## RbPbRhF6 (space group F-43m), at 4 GPa
hybrid DFT (HSE06) results
cell volume per atom: 14.1 Å³ per atom

## tetragonal AlPt12Si3 (space group P4/mmm, no. 123)
DFT (LDA) results
cell volume per atom: 14.3 Å³ per atom